{"compound": "alpha-Al2O3", "space_group": "R-3c", "system": "tantalum-for-aluminum substitution (TaAl), charge -3, spin 1/2, about C1 symmetry, nucleus: O with 3 Al at 1.80 to 2.10 Å and 1 Ta at 2.15 Å, 2.15 Å from the atom with the most spin", "method": "r2SCAN on HSE06 geometries", "remark": "this charge is never the stable one; in a test radical the isotropic part was over 25% off the all-electron value", "isotropic ¹⁷O hyperfine coupling a [MHz]": -23.9, "axial ¹⁷O hyperfine coupling b (A∥ = a + 2b) [MHz]": -6.60}
{"compound": "ordered inverse spinel SnZn2O4", "space_group": "P4122", "system": "nickel-for-tin substitution (NiSn)", "method": "DD-RSH-CAM", "distance from the Ni atom to its nearest neighbour, O (charge +2) [Å]": 1.90, "displacement of the Ni atom from the lattice site (charge +2) [Å]": 0.30, "distance from the Ni atom to its nearest neighbour, O (charge +1) [Å]": 1.95, "displacement of the Ni atom from the lattice site (charge +1) [Å]": 0.15, "distance from the Ni atom to its nearest neighbour, O (charge 0) [Å]": 2.07, "displacement of the Ni atom from the lattice site (charge 0) [Å]": 0.10}
{"compound": "C on Si's site near the interface of nitrided SiO2 on the polar faces of 4H-SiC", "system": "1.1 Å into the 4H-SiC from interface 2, the C face, (000-1), of 4H-SiC against nitrided SiO2, at a site bonded to 2 C + 2 N", "method": "TASK", "remark": "one site in one model; one charge is only metastable; the same calculation in HSE06 missed its lab check", "transition level above valence band of 4H-SiC (-2/-3) [eV]": 3.58}
{"compound": "amorphous ternary oxide containing gallium and zinc in a mole ratio of 1 to 1", "system": "O atom (bonded to 1 Ga and 2 Zn at 1.80 to 1.94 Å), quenched, defect-free, sample ID 8", "method": "HSE06 on r2SCAN geometries", "remark": "such values missed their lab check; a learned potential made the glass", "quadrupole coupling C_Q of ¹⁷O [MHz]": 4.28}
{"compound": "otherwise H-covered Ge(110)", "system": "reaction Si2H5* + H* → SiH2* + SiH4(g) (elimination from an adsorbed fragment; the group's SiH3 leaves with the other site's H) at two bonded surface atoms (Ge-Si2H5 and Ge-H), 1.36 nm² cell", "method": "transition-state theory on r2SCAN+rVV10", "remark": "not checked against measurements", "log10 of the rate constant of crossing the barrier in s⁻¹ (300 °C)": -5.3, "log10 of the rate constant of crossing the barrier in s⁻¹ (400 °C)": -2.5, "log10 of the rate constant of crossing the barrier in s⁻¹ (500 °C)": -0.4}
{"compound": "hydroxylated hexagonal (wurtzite) ZnO(10-10) with terminal OH at 3.0, bridging OH at 3.0 and H2O at 3.0 per nm²", "system": "C atom (in C5HF6O2; bonded to O and 2 C; one of 2 alike) of reacted hexafluoroacetylacetone (enol) (split into C5HF6O2 (on Zn) and H (on O)), coverage = 0.75/nm2", "method": "r2SCAN on r2SCAN+rVV10 geometries", "remark": "other products may be lower", "Bader charge of C (ground state) [e]": 0.87}
{"compound": "freestanding HfO2 membrane with (001) faces and 6 cation layers, derived from the tetragonal P42/nmc polymorph", "system": "ε∥ = +3% (biaxial), both faces clean, (hkl) in the 3.6 × 3.6 × 5.2 Å setting", "method": "r2SCAN+rVV10", "remark": "not checked against measurements", "energy of the equally strained crystal that it was cut from relative to the bulk monoclinic (P21/c) phase without strain [meV per cation]": 239.7}
{"compound": "interstitial O near the interfaces of the Si(001)/SiO2/HfO2 stack", "system": "1.6 Å into the amorphous HfO2 from interface 2, the first interface of SiO2 with HfO2, bonded to 4 Hf at charge -2, Fermi level at the VBM of Si, against O2 molecules", "method": "HISS", "remark": "one site in one model; not checked against measurements", "formation energy (charge -2) [eV]": -2.13}
{"compound": "[Pb(C3H4N2)2(H2O)2]2+ in water", "system": "seesaw, singlet, ligand bound by 2 ring N, protonated at ring N ×2; ligand, in any protonation state: imidazole", "method": "B3LYP-D4/C-PCM with 12 explicit outer waters", "mean bond length from Pb to the ligand's ring N [Å]": 2.445, "mean bond length from Pb to water [Å]": 2.583, "number of hydrogen bonds donated to the outer waters": 6, "number of hydrogen bonds accepted from the outer waters": 2}
{"compound": "amorphous ternary oxide containing indium and gallium in a mole ratio of 1 to 5", "system": "O atom (bonded to 1 In and 2 Ga; 3.64 Å from the defect) at interstitial H (charge -1; as H on metal; nearest metals Ga at 1.6 Å, Ga at 2.9 Å, In at 3.4 Å, In at 3.4 Å and Ga at 3.5 Å)", "method": "r2SCAN", "remark": "such values missed their lab check; a learned potential made the glass; usually not the lowest form at this charge", "quadrupole coupling C_Q of ¹⁷O [MHz]": 5.37, "field-gradient asymmetry η": 0.29}
{"compound": "diffusion of the interstitial O along the coincidence interface of Al-terminated θ-CuAl2(001) with Ta-terminated WC-type TaN(0001)", "system": "matched at 3:15 surface cells, rotated by 15°, TaN strained by 0.1% and -3.7%", "method": "RPBE", "remark": "the same calculation in r2SCAN missed its lab check; an idealized interface", "migration barrier (along [010]) [eV]": 1.71, "migration barrier (along [-100]) [eV]": 1.71, "migration barrier in the easiest direction minus the bulk's [eV]": 0.64, "migration barrier in the easiest direction minus the bulk's, plus the segregation energy [eV]": -0.11}
{"compound": "Zn2SnO4 (P4122) with 6.25% F substitution for O (3.1×10²¹ cm⁻³)", "system": "q = 0 dopants repeated periodically, site bonded to 3 Zn and 1 Sn, r2SCAN lattice constants of the undoped host, site point group 1, spin-orbit omitted", "method": "r2SCAN", "remark": "not checked against measurements", "calculated band gap of the undoped host [eV]": 2.006}
{"compound": "β-Ga2O3", "system": "pair made of a calcium-for-gallium substitution and a carbon-for-oxygen substitution (CaGa–CO), charge 0, spin 1/2, on the O site with 3 Ga at a mean 1.91 Å and the Ga site with 6 O at a mean 2.00 Å, about C1 symmetry, nucleus: O with 3 Ga at 1.83 to 1.99 Å, 2.71 Å from the atom with the most spin", "method": "HSE06", "isotropic ¹⁷O hyperfine coupling a [MHz]": -23.5, "axial ¹⁷O hyperfine coupling b (A∥ = a + 2b) [MHz]": -4.75, "quadrupole coupling eQVzz/h of ¹⁷O [MHz]": 4.75, "field-gradient asymmetry η": 0.84, "net spin on the atom (in its Voronoi cell) [electrons]": 0.029, "net s spin on the atom (in its PAW sphere) [electrons]": 0.003}
{"compound": "Si2N2O", "space_group": "Cmc21", "system": "pair made of the nitrogen vacancy and an aluminum-for-silicon substitution (VN–AlSi), ground-state structure at each charge state q", "method": "DD-r2SCAN", "remark": "the supercell may bias an open shell's anisotropy; not checked against measurements", "slope of the formation energy with tensile biaxial strain in the (001) plane (charge -1, Fermi level at the valence band top) [meV/%]": -18, "slope of the formation energy with tensile strain under uniaxial stress along [100] (charge -1, Fermi level at the valence band top) [meV/%]": -57}
{"compound": "Al3Os2", "space_group": "I4/mmm", "system": "isolated [110] nanowire with a diameter of 0.44 nm, made, 5 atoms/cell, cell formula Al3Os2", "method": "RPBE on rescaled r2SCAN geometries", "remark": "partly reconstructed from the ideal cut", "density of states at the Fermi level [states/(eV atom)]": 0.401}
{"compound": "CoSi", "space_group": "P213", "system": "disorder due to antisite defects, chemical long-range order 0.75 (1 ordered, 0 random), spin-polarized from a ferromagnetic start", "method": "PBEsol", "shortest distance from Co to the nearest Co [Å]": 2.22, "shortest distance from Co to the nearest Si [Å]": 2.11, "shortest distance from Si to the nearest Si [Å]": 2.37}
{"compound": "metathesis reaction TaHBr4 + SiH4 → TaH2Br3 + SiH3Br in the gas phase", "method": "ωB97X-D3(BJ)", "Ta-Br distance (reacting bond in the first reactant) [Å]": 2.41, "Ta-Br Mayer bond order (reacting bond in the first reactant)": 1.21, "Hirshfeld charge on the Ta in the first reactant [e]": 0.47, "Si-H distance (reacting bond in the second reactant) [Å]": 1.48, "Si-H Mayer bond order (reacting bond in the second reactant)": 0.96, "Hirshfeld charge on the Si in the second reactant [e]": 0.29}
{"compound": "rutile GeO2", "space_group": "P42/mnm", "system": "Ga on Ge's site next to a vacancy of O, charge -1, atom: Ga with 5 O at 1.87 to 1.91 Å, part of the defect", "method": "HSE06 ΔSCF on r2SCAN geometries", "remark": "such values missed their lab check, which had only other elements", "core-level Ga 2p binding-energy shift (relative to Ga on Ge's site at charge -1) [eV]": 0.36}
{"compound": "pristine Ta(110)", "system": "ordered monolayer of the alkyne C6H10 (R-C≡CH → RCC* + ½ H2, R = butyl), 2-molecule cell, 3.72 molecules/nm²", "method": "optB88-vdW on rev-vdW-DF2 geometries", "remark": "not checked against measurements; noisy by about 0.05 eV", "work function of the uncoated surface [eV]": 4.99}
{"compound": "amorphous In-Ga-Zn oxide (In:Ga:Zn = 4:1:1)", "system": "O atom (bonded to 2 Ga and 1 Zn; to 2 Ga and 2 Zn without the defect; 3.95 Å from the defect) at interstitial H (charge -1; as a hydroxyl; nearest metals Ga at 2.5 Å, Ga at 2.5 Å, In at 2.6 Å, In at 2.7 Å and In at 2.8 Å)", "method": "LAK on r2SCAN geometries", "remark": "such values missed their lab check; a learned potential made the glass; the structure isn't a minimum in HSE06; metals trap two of the electrons, and in HSE06 such forms are almost never as stable as charge +1; the sign means little, as η is near 1", "quadrupole coupling C_Q of ¹⁷O [MHz]": 4.28}
{"compound": "reaction Ru(CH3)Cp(CO)2* → Ru(CH3)Cp(CO)* + CO* on Ru(0001) precovered with 10.1 O per nm²", "system": "slab cell with a surface area of 1.59 nm²", "method": "rev-vdW-DF2", "Ru-C distance in the transition state (breaking bond) [Å]": 2.64, "magnitude of the transition state's imaginary frequency (rigid slab) [cm-1]": 164, "net Bader charge on the adsorbate in the transition state [e]": -0.17, "zero-point correction to the forward barrier [eV]": -0.03}
{"compound": "the aqueous conversion of [Bi(C2H5O7P2)(H2O)4] (capped trigonal prismatic, singlet, ligand bound by 1 alcohol O and 2 phosphoryl O, protonated at phosphoryl O ×2) to [Bi(C2H5O7P2)(H2O)5] (square antiprismatic, singlet, ligand bound by 3 phosphoryl O, protonated at alcohol O and phosphoryl O)", "system": "balanced by liquid water; ligand, in any protonation state: 1-hydroxyethane-1,1-diphosphonate", "method": "ωB97M-V/SMD//B3LYP-D4 with 12 explicit outer waters and a learned potential's vibrations", "remark": "not checked against measurements; unsure by about 10 kJ/mol", "standard Gibbs energy change at 25 °C [kJ/mol]": 3.0}
{"compound": "α-cristobalite SiO2(101) with 4.9 F per nm²", "system": "ligand transfer F* + PCl3 → Cl* + PFCl2, which hands Cl to a top Si atom (originally bonded to 3 O and 1 F), 1.63 nm² cell", "method": "RPBE//r2SCAN+rVV10", "remark": "not checked against measurements", "adsorption energy before reaction (negative if bound) [eV]": 0.24, "reaction energy (from the separated reactants to the separated products) [eV]": 0.29, "reaction energy (from the separated reactants to the adsorbed products, before desorption) [eV]": 0.45, "desorption energy of the gaseous product [eV]": -0.16}
{"compound": "perovskite SrZrO3 supercell of 8 formula units with 1 Sr vacancy and 1 O vacancy", "system": "most stable configuration found, fully relaxed, Pm symmetry, pseudocubic a ≤ b ≤ c, clamped single-domain values at 0 K", "method": "LDA", "remark": "the same calculation in r2SCAN+rVV10 missed its lab check", "mean static permittivity": 27.8, "static permittivity along a": 28.1, "static permittivity along b": 26.3, "static permittivity along c": 29.1}
{"compound": "4H-SiC", "system": "zinc-for-silicon substitution (ZnSi), at the h site of Si, total magnetic moment 1 μ_B for q = -1 and 0 μ_B for q = -2", "method": "HISS", "remark": "such values missed their lab check", "emission width at 0 K (electron capture at charge -1) [eV]": 0.43, "emission width at 0 K (hole capture at charge -2) [eV]": 0.37}
{"compound": "w-AlN", "system": "pair made of a nitrogen interstitial and a scandium-for-aluminum substitution (N(i)–Sc(Al)), charge -1, Cs symmetry, local vibrational mode: the 2nd highest of 2, mainly a stretch of Al-N", "method": "RPBE at r2SCAN's lattice", "remark": "may lie within the host's longitudinal optical band", "harmonic wavenumber [cm-1]": 892}
{"compound": "the aqueous oxidation of the Si-Ge bond of SiH(GeH3)2-GeH3 (a cluster model of SiGe) by H2O2 with HCl", "system": "3 further explicit waters, etchant at 1 mol/L, its parts already together, one-step oxidation", "method": "r2SCAN-D4/SMD//B3LYP-D4", "remark": "this method missed its lab check; another saddle is lower in this method; ωB97M-V's barriers for Ge and SiGe are far above those from measured etch rates", "Gibbs energy barrier at 25 °C (largest rise from the reactants or any minimum reached first) [kJ/mol]": 108.4, "log10 of the Eyring rate per bond in s⁻¹ (25 °C, 1 mol/L of preassociated etchant)": -6.2}
{"compound": "Y- and H-doped o-ZrO2 (Pca2₁), Y on 6.25% of cation sites and H on 3.12% of anion sites", "system": "zero stress, one Zr30Y2O62H2 special quasirandom structure (SQS)", "method": "LDA", "remark": "not checked against measurements", "Hill bulk modulus [GPa]": 219, "Hill shear modulus [GPa]": 104}
{"compound": "Al(C2H5)3 adsorbed on Al-terminated RuAl(100) precovered with 1.9 chd per nm²", "system": "1.61 nm² cell, chd: 1,3-cyclohexadiene", "method": "RPBE//rev-vdW-DF2", "remark": "the same calculation in rev-vdW-DF2 missed its lab check on clean surfaces; the clean surface's cell may differ in width", "change in adsorption energy from the clean surface (positive if weaker) [eV]": 0.59}
{"compound": "gas-phase proton-transfer reaction Mo(CH2CHCH2)4 + HI → Mo(CH2CHCH2)3I + CH3CHCH2", "method": "ωB97M-V//ωB97X-D3(BJ)", "remark": "this method missed its lab check on activation energies", "transition-state enthalpy at 298 K (relative to the separated reactants, singlet path, step 2 of 2) [kJ/mol]": 27.4}
{"compound": "chlorinated (110) surface of rutile TiO2 bearing 2.6 Cl/nm² at terminal sites and 2.6 Cl/nm² at bridging sites", "system": "etch step *TiCl + HF(g) → *TiCl-F + H (on 1 O) (HF splitting its H-F bond), 1.15 nm² slab cell", "method": "ωB97M-V//r2SCAN+rVV10", "remark": "not checked against measurements; a barrierless path may exist; a higher saddle may lie on the way; includes the strain of a crowded layer; sensitive to the slab's thickness; the saddle covers only a later part of the step; the saddle may be that of another motion", "activation barrier (from the adsorbed state) [eV]": 0.27, "transition-state energy (relative to the separated reactants) [eV]": -0.63}
{"compound": "Ti2CN", "space_group": "I41/amd", "system": "vanadium interstitial defect, alloy with an ordered atomic arrangement", "method": "PBEsol on r2SCAN geometries", "remark": "not checked against measurements", "solution energy (against bulk V) [eV]": 7.25}